Calculated properties

| crystal | symmetry | system | method | remark | surface energy [J/m²] | experimental value |
|---|---|---|---|---|---|---|
| (111) cubic Fe surface | Fm-3m | 5.9 Å film | PBEsol | doubtful: the reference from which the result counts may be unsound | 3.1 | Fe (Im-3m): mean surface energy 2 J/m² |